Computed values

| Compound | Case | Functional | Remark | Adsorption energy E_ads (negative = exothermic) [eV] |
|---|---|---|---|---|
| Sn(NMe2)4 adsorbed on α-quartz SiO2(0001) with 9.7 geminal silanols per nm² | coverage 0.70 per nm², intact | HSE06-D3//r2SCAN+rVV10 | the same calculation in r2SCAN+rVV10 missed its lab check; at best metastable, as a reacted form is lower in r2SCAN+rVV10 | -0.96 |